crystal	symmetry	system	functional	remark	result
Al2Ru	I4/mmm, #139	(001)-oriented surface, slab thickness = 12.6 Å	mTASK	-	work function φ 2.2 eV
InSr2SbO6	C2/m, #12	neutral v_O center (4-fold site), 30 atoms per supercell, pure elements as reference	BLYP+D3(BJ)	doubtful: it includes the strain energy of another functional's geometry	energy of formation 3.3 eV
SnPbCd2K4	Amm2, #38	-	r2SCAN	-	average volume per atom 38 Å³/atom
Mo11V	-	slab cut parallel to the (001) plane, thickness ≈ 13 Å, indexed as {110} in the underlying cubic cell	SCAN+rVV10	-	work function φ 4.7 eV
Ti3Co2Ga3	P31m	neutral Ga vacancy, 24-atom cell, from the pure elements	PBEsol	-	energy of formation 2.7 eV
SnRhHf	P-62c, #190	-	LAK	-	density of states within about 0.4 eV of the Fermi energy 0.303 states/eV per atom
Hf4SiP	P4/mcc, #124	(101)-oriented surface, slab thickness = 10.1 Å	PBEsol	-	work function φ 3.5 eV
Hf2PdGe2	P4/mbm	(100) surface, 9.8 Å film	PBEsol	-	surface energy per unit area 2.0 J/m2
Ga4CaO7	C2/c, #15	Cu_Ga center (site 2 of 2), 1/8 substitution	PBEsol+U+D3(BJ)	-	net magnetic moment of the simulation cell (spin only) 2 Bohr magnetons; highest spin moment of any atom 0.888 Bohr magnetons
NbHf2CN2	I4mm, #107	(110)-oriented surface, slab thickness = 4.5 Å	PBEsol	-	work function φ 2.8 eV
TiAl (titanium monoaluminide)	Pmma, #51	(010)-oriented surface, slab thickness = 9.7 Å	mBEEF	-	density of states within about 0.2 eV of the Fermi energy 1.043 states/eV per atom
TaSrF7	P2_1/m, #11	(010)-oriented surface, slab thickness = 7.2 Å	HSE12s	-	VBM depth below vacuum 11.6 eV
SnV2ZrSe8	C2, #5	-	rVV10	-	magnetic moment per atom 0.2 μB per atom
AuCaP	P6_3/mmc, #194	(11-20)-oriented surface, slab thickness = 4.2 Å	r2SCAN	-	calculated minimum direct energy gap 1.103 eV
Zr4Mg3	I4/mmm, #139	-	PBEsol	-	lowest ω_opt(Γ) (< 0 if imaginary) 50.04 cm-1
Sn2Pt3SeS9	Cm, #8	2D form, 1 ML	SCAN+rVV10	doubtful: it includes the strain energy of another functional's geometry	enthalpy of formation -0.5 eV per atom